Simulation summary

r2SCAN gives ordered CuGaTe1.5S0.5 [C2, #5] a magnetization M of 0.0 μ_B/atom.
r2SCAN gives Al3 Cu1 Ni4 [Cmmm, #65] a formation enthalpy of -0.5 eV atom⁻¹.